Computed values

Compound  Space group  Method  Reflectance trough wavelength [nm]  dip reflectance [%]
LaIr2Al2 intermetallic  No. 129  r2SCAN meta-GGA  580  51